When Mg3Y6Al2In (space group Immm) is calculated with PBEsol, the lowest zone-centre optic mode frequency (negative when imaginary) is 50.47 cm⁻¹.
When WMoIrCo (space group No. 47) (keeping the WMoIrPt lattice) is calculated with HSE06, the magnetization M is 0.25 μB/atom.
We ran MACE-MPA-0 (machine-learned potential) on Pd<sub>5</sub>Ni (space group No. 123) and found that its G<sub>H</sub> is 55.02 GPa, its E<sub>VRH</sub> is 147.4 GPa, its C<sub>11</sub> is 240.1 GPa, its C<sub>12</sub> is 79.74 GPa, its C<sub>13</sub> is 135.4 GPa and its C<sub>33</sub> is 192.8 GPa.
When SrAgIn<sub>2</sub> (space group No. 160) is calculated with PBEsol, the ρ(300 K) is 29.2 μΩ-cm.